Si: silicon with 1 N and 1 H added, and 3 Si removed, in charge state −2, structure 40558a by r2SCAN -> energy relative to the starting structure -1.94 eV